First-principles data

According to PBEsol, rhombohedral Sr2LaTaO6 (#148) has a volume per atom of 15 Å3/atom.
At the HSE06 level, tetragonal ZnSnBi2 (#123) (remark: doubtful: it includes the strain energy of another functional's geometry) shows a heat of formation of 0.2 eV atom⁻¹.